Computed values

* ZnInGaO4 (R3m), W on Zn's site, ordered model, charge +4, no free-carrier scattering, averaged over directions: r²SCAN + T-matrix and Boltzmann transport (remark: this method missed its lab check on dopants that give free carriers; the defect's scattering is probably a little low; the real, disordered material conducts heat much less well) threshold defect concentration (lowering the lattice thermal conductivity at 300 K by 10%) 9.9e+18 cm⁻³, threshold defect concentration (lowering the lattice thermal conductivity at 300 K by 50%) 2.1e+20 cm⁻³